Q: What does DFT (r2SCAN) give for ordered K₀.₅Na₀.₅MoO₃ in P4/mmm?
A: The total magnetic moment per atom is 0.00 μB/atom.

Task: estimate the r2SCAN+rVV10 result for B1 Bi1 Mn1 Y2 in Cm (remark: the magnetic order is undecided).
Answer: total magnetic moment per atom 0.22 μB/atom